Calculated properties

YNi2Ge2 in I4/mmm, tetragonal (orientation-averaged, single crystal, diffuse surface scattering (p = 0)) was studied in PBEsol + a Boltzmann size-effect model (remark: not checked against measurements; its bulk resistivity comes from a calculation that missed its lab check), where its film resistivity ρ at t = 5 nm, T = 295 K equals 36.8 μΩ-cm, its film resistivity ρ at t = 10 nm, T = 295 K equals 30.6 μΩ-cm, its film resistivity ρ at t = 20 nm, T = 295 K equals 27.4 μΩ-cm and its film resistivity ρ at t = 50 nm, T = 295 K equals 25.5 μΩ-cm. Within transition-state theory on HSE06-D3(BJ)//r²SCAN+rVV10, HfCl4 adsorbed on a full inhibitor layer of butylamine (bound by BuNH2 + OH* → C4H10N* + H2O; 4.2 per nm²), less one molecule per cell, on amorphous HfO2 with 6.7×10¹⁴ OH/cm² (simulation cell cross-section 1.19 nm²) (remark: not checked against measurements; one patch of a glass that a learned potential made; with estimated vibrations) is found to have an Arrhenius desorption activation energy of the intact molecule at 250 °C of 2.19 eV, a log10(k_des/s⁻¹) for molecular desorption at 150 °C of -9.0, a log10(k_des/s⁻¹) for molecular desorption at 250 °C of -4.0 and a log10(k_des/s⁻¹) for molecular desorption at 350 °C of -0.6. Within CCSD(T) with measured sublimation enthalpies, the reaction of Mo(CH2CHCH2)4(g) with 2 H2(g) to give Mo(s) and 6 C2H4(g) is found to have a reaction enthalpy at 298 K of -0.12 eV. the gas-phase reaction HfCl3(OEt) → HfCl3 + OEt was studied in CCSD(T)//PBE0-D3(BJ) (remark: not checked against measurements), where its BDE at 298 K equals 529.3 kJ/mol. a 5-atom Co cluster on bare β-Si3N4(0001) (lowest form found, unreacted with the surface) was studied in DFT-PBEsol (remark: the same calculation in r2SCAN+rVV10 missed its lab check; an atom lies within the surface; the surface is metastable, as it has a lower form), where its single-atom removal energy, referenced to an isolated adatom on the surface equals -0.66 eV. Within r²SCAN+rVV10, O3 adsorbed on hydroxylated bixbyite Y2O3(111), with 3.1 bridging OH per nm² (coverage 0.52 per nm², intact) (remark: the gap nearly closes, so it's sensitive to the cell and method) is found to have a surface distortion energy of 0.92 eV, a ΔE_def of the adsorbate of 0.42 eV, a ΔE_int of the deformed adsorbate and slab of -2.86 eV, an E_ads,nl (nonlocal dispersion part of the adsorption energy) of -0.20 eV, a ΔE_ZPE on adsorption of 0.02 eV and a highest harmonic vibrational frequency of the adsorbate of 1112 cm⁻¹. Within DFT-HSE06, a Se substitutional in c-Si (defect charge +1, electron spin 1/2, local symmetry close to T_d) is found to have a net unpaired spin on all selenium atoms combined of 0.03 electrons and a net unpaired spin on all silicon atoms combined of 0.97 electrons. Within CCSD(T)//ωB97X-D3(BJ), the ReS + S⁺ + 2e⁻ channel in the electron ionization of gas-phase ReS2 (remark: not checked against measurements; a large triples correction; a ground state's spin is unsure) is found to have a reaction threshold energy from thermochemistry at 0 K of 15.32 eV. The reaction Si-Si + H2O → Si-OH + H-Si of one molecule with one Si-Si bond in a-SiO_x with x = 1.5 (simulation cell: Si44O66) (at one 2.31 Å bond picked as typical, with the attacked Si bonded to 1 O and 3 Si, and the leaving Si to 3 O and 1 Si at angles of 105°, 111° and 116° to the bond, at the transition state) was studied in r²SCAN+rVV10 (remark: the glass is a bond-switching model; other bonds change too), where its imaginary frequency ν‡ with the rest of the glass network frozen equals 1167 cm⁻¹, its distance of the leaving Si from the Si under attack equals 2.65 Å, its Si–O_mol distance at the attacked Si equals 1.90 Å, its O–H distance (O from the molecule, H the transferred atom) equals 1.32 Å and its Si(leaving)–H(transferred) distance equals 1.74 Å. Within HSE06 on r²SCAN geometries, a Zn atom (bonded to 4 O at 1.90 to 2.19 Å) in amorphous phase of InGaZnO4 (270 K/ps quench) (quenched structure 5, no defects) (remark: such values missed their lab check; a learned potential made the glass) is found to have a ⁶⁷Zn quadrupole coupling C_Q (eQV_zz/h) of -32.9 MHz. Within RPBE//rev-vdW-DF2, the reaction SiHCH3* → SiCH3* + H* on Si-terminated TaSi2(10-12) (remark: the surface itself rearranges) is found to have an E_a from the adsorbed reactant of 0.05 eV. Si2H6 precursor or reactant on an unpassivated monoclinic ZrO2(-111) surface (adsorbed without dissociation, 0.75/nm²) was studied in RPBE-D3//r²SCAN+rVV10 (remark: not checked against measurements; at best metastable, as a reacted form is lower in r2SCAN+rVV10), where its adsorption energy, negative when adsorption is favourable equals -0.56 eV. An In atom (bonded to 5 O at 2.12 to 2.34 Å) in a-InGaO (In:Ga = 3:1) (quenched structure 3, no defects) was studied in HSE06 on r²SCAN geometries (remark: such values missed their lab check, which had only other elements; a learned potential made the glass), where its C_Q(¹¹⁵In) equals -187 MHz. polar orthorhombic (Pca21) HfO2 with Nd on 18.8% of the cation sites and compensating vacancies on 4.69% of the O sites (stress-free, one quasi-random Hf26Nd6O61 cell) was studied in DFT-HSE06 (remark: not checked against measurements; the polar phase is strongly distorted), where its one third of the trace of the optical dielectric tensor equals 4.29. The I1-type BSF on (0001) in CdS in P63mc, hexagonal (2% biaxial compressive strain in the plane, periodic repeat of 52 Å) was studied in TASK on r²SCAN geometries (remark: not checked against measurements), where its computed decrease in band gap equals 0.008 eV, its valence band maximum relative to that of the perfect crystal equals 0.001 eV and its conduction-band-edge shift with respect to the defect-free crystal, ΔE_CBM equals -0.007 eV. The migration of a lattice W atom into a neighboring V_W site in W5Si3 in I4/mcm, tetragonal (start site W 16k, end site W 4b, hop length 3.02 Å, fractional (Δx, Δy, Δz) = (0.08, 0.28, -0.25)) was studied in PBEsol + a wind-force scattering model (remark: the same calculation in r2SCAN missed its lab check; its sign is often wrong in transition metals), where its electron-wind parameter K = ρZ_wind for I ∥ jump vector, counted negative when the wind drives the atom along the electron flow equals -104 μΩ-cm. O-site Cl in B1 MgO (charge state +1, free-carrier scattering neglected, defect concentration 1 × 10²⁰ cm⁻³) was studied in HSE06 (partly with r²SCAN force constants) + T-matrix and Boltzmann transport (remark: the same calculation in r2SCAN missed its lab check on dopants that give free carriers; the defect's scattering is probably a little low), where its lattice thermal conductivity κ_L at 300 K including only the force-constant perturbation of the defect equals 44.9 W/mK. Within DFT-HSE06, an interstitial As atom in α-Al2O3 in R-3c, rhombohedral (in the q = +3 charge state) is found to have an arsenic–oxygen distance for the 3 closest oxygen neighbors of 1.76 Å and a force constant k of the As–O stretch (3 nearest O atoms) of 21.8 eV/Å². Within LC-ωPBE-D3(BJ)/SMD//B3LYP-D4 with no outer waters, the aqueous conversion of [Hf(CH4N2O)(OH)4(H2O)] (octahedral, singlet, ligand bound by 1 carbonyl O) to [Hf(CH4N2O)(OH)4] (trigonal bipyramidal, singlet, ligand bound by 1 carbonyl O) (balanced by liquid water; ligand, in any protonation state: urea) (remark: not checked against measurements) is found to have a ΔG° at 25 °C of 7.1 kJ/mol. Within DFT-r2SCAN, Ga-site Pt in CuAu-type InGaAs2 (total magnetization (μB): 1 for q = 0, 0 for q = -1) (remark: one charge would lose its carrier to a band; such values missed their lab check) is found to have a lattice relaxation energy in charge state 0, starting from the relaxed structure of charge state -1 of 0.13 eV, a Huang–Rhys factor on the q = 0 potential energy surface, starting from the q = -1 structure of 13, an effective harmonic phonon energy of the q = 0 potential energy curve in the 0/-1 configuration coordinate diagram of 9 meV, a lattice relaxation energy in charge state -1, starting from the relaxed structure of charge state 0 of 0.12 eV, a Huang–Rhys factor on the q = -1 potential energy surface, starting from the q = 0 structure of 13 and an effective harmonic phonon energy of the q = -1 potential energy curve in the 0/-1 configuration coordinate diagram of 8 meV. Within r²SCAN+rVV10, the reaction aniline → C6H6N* + H* (by C-H scission) on Ru(0001)-(1×1)-H with H in fcc sites (simulation cell cross-section 1.01 nm²) is found to have a Bader partial charge on the reacting C atom in the transition-state structure of -0.19 e and a Bader partial charge on the reacting H atom in the transition-state structure of -0.02 e. Within rev-vdW-DF2//r²SCAN+rVV10, the reaction Sn* + F* + H2(g) → SnH* + HF(g) at a top Sn atom (originally bonded to 5 O and 1 F) on rutile SnO2(110) fluorinated to a coverage of 9.3 F atoms/nm² (1.29 nm^2 surface supercell) (remark: not checked against measurements; a state may be metastable; sensitive to the slab's thickness) is found to have a reaction energy of ligand uptake of 0.33 eV. The reaction O-H* + HfCl4 → O-HfCl3* + HCl (first ligand exchange) on Si0.5Ge0.5(100), with OH on each dimer's Si and H on its Ge, on alternate sides of the row (periodic surface cell, 1.22 nm²) was studied in HSE06-D3(BJ)//r²SCAN+rVV10 (remark: r2SCAN+rVV10 missed its lab check on barriers; one random arrangement of the alloy), where its barrier height referenced to the adsorbed state equals 0.76 eV, its apparent activation energy (TS relative to the separated reactants) equals -0.58 eV, its reverse barrier from the adsorbed products equals 0.42 eV and its overall activation energy, largest rise from any state to a later one, with desorption included equals 0.78 eV. Within LDA on r²SCAN+rVV10 geometries, scandium replacing aluminum paired with oxygen replacing nitrogen at the 180-degree domain wall on (11-20) in wurtzite AlN (armchair inversion DW, two-site defect carrying charge +1 at (0.333, 0.667, 0) and (-0.333, 0.333, 0) in the high-symmetry nonpolar cell, 1 per 107 Å² of DW, motion in the flat-wall approximation) (remark: not checked against measurements; uncorrected for its images' field, which can attract the wall) is found to have a ΔE_barrier for the DW to pass the defect, overall, easier direction of 2.121 eV and an E_a for domain-wall motion past the defect (overall, hard direction) of 2.161 eV. Within LAK on r²SCAN geometries, an O atom (neighbours Ga at 1.82 Å (which has 4 O), Ga at 1.87 Å (5 O), Ga at 1.94 Å (5 O); 3.14 Å from the defect) at an O vacancy (charge +2; the missing O was bonded to 3 Ga; nearest metals Ga at 1.8 Å, Ga at 2.2 Å, Ga at 2.4 Å, Ga at 2.4 Å and Ga at 3.2 Å) in amorphous Ga2O3 (remark: such values missed their lab check; a learned potential made the glass; includes a lasting rearrangement of the glass; the sign means little, as η is near 1) is found to have a ¹⁷O quadrupole coupling constant (C_Q) of -3.38 MHz and an electric-field-gradient (EFG) asymmetry η of 0.83. Within r²SCAN-D4//ωB97X-D3(BJ), electron-impact dissociative attachment of ZrHCl3 gas forming ZrHCl2 and Cl⁻ (remark: not checked against measurements) is found to have a reaction threshold energy from thermochemistry at 0 K of 1.57 eV. Within rev-vdW-DF2 with spin-orbit coupling, a 5-layer stack of BN in Ab Ba Ac Ca Ac stacking (site order: bottom to top, uppercase = anion) (remark: not checked against measurements) is found to have a V_2 − V_1 (mean electrostatic potential at each layer's atoms, layers numbered from the bottom) of 30.6 mV, a V_3 − V_2 (mean electrostatic potential at each layer's atoms, layers numbered from the bottom) of 137.9 mV, a V_4 − V_3 (mean electrostatic potential at each layer's atoms, layers numbered from the bottom) of 3.0 mV and a V_5 − V_4 (mean electrostatic potential at each layer's atoms, layers numbered from the bottom) of -28.4 mV. An interstitial Cr atom in rutile TiO2 was studied in DFT-HSE06 (remark: a lower state may be missing; a further charge may be stable; this method missed its lab check), where its highest stable charge state equals 6 e and its minimum stable charge state equals 0.00 e. Within transition-state theory on rev-vdW-DF2//r²SCAN+rVV10, RuO4 adsorbed on clean (111) facet of Pt (simulation cell cross-section 1.07 nm²) (remark: this method missed its lab check on desorption; a structure isn't fully relaxed; its electronic state is in doubt) is found to have an Arrhenius desorption activation energy of the intact molecule at 250 °C of 1.68 eV, a log10(k_des/s⁻¹) for molecular desorption at 150 °C of -3.7, a log10(k_des/s⁻¹) for molecular desorption at 250 °C of 0.1, a log10(k_des/s⁻¹) for molecular desorption at 350 °C of 2.7 and a log10(k_des/s⁻¹) for molecular desorption at 450 °C of 4.6. An interstitial Ir atom in alpha-quartz SiO2 in P3221, trigonal (charge +1, spin 1, about C2 symmetry, nucleus: O with 2 Si at 1.61 Å, 3.45 Å from the atom with the most spin, mean of 2 alike) was studied in r²SCAN on HSE06 geometries, where its C_Q(¹⁷O) equals -5.17 MHz and its Voronoi spin population of the atom equals 0.009 electrons. calcium- and hafnium-codoped wurtzite AlN, with 16.7% and 16.7% of cation sites occupied, respectively ((0001) film, equibiaxial strain +1%, one SQS realization (Al32Ca8Hf8N48), single polarization domain) was studied in r²SCAN+rVV10 (remark: not checked against measurements), where its elastic stiffness C11 equals 266 GPa, its elastic stiffness C12 equals 126 GPa, its elastic stiffness C13 equals 113 GPa, its elastic stiffness C33 equals 206 GPa and its elastic stiffness C44 equals 89 GPa. the gas-phase CuCl···AlH(CH3)2 adduct formed prior to ligand exchange to CuH and Al(CH3)2Cl (multiplicity: singlet) was studied in r²SCAN-D4//ωB97X-D3(BJ) (remark: not checked against measurements), where its relative enthalpy at 298 K (vs. separated reactants) equals -170.1 kJ/mol.